Calculations on GaHgSbTe (R3m, #160) with HSE06+D3 yield a calculated lowest direct bandgap of 0.43 eV, a volumetric mass density of 7.12 g/cc and a formation energy ΔE_cp relative to the most competing phases of 20 meV/atom.